DFT results

interstitial H at the coincidence interface of RuAl(110) with Ta-terminated WC-type TaN(0001), one solute atom per 1.51 nm², matched at 6:10 surface cells, rotated by 24.7°, TaN strained by 1.6% and -0.5% by r²SCAN (remark: not checked against measurements; an idealized interface, with no sites tried inside the TaN; its electronic state is unsure; the host has moments that may be an artifact; the conductor would break within itself first) -> E_seg^FS, interstitial solute from bulk RuAl to the TaN fracture surface (negative = bound) -1.82 eV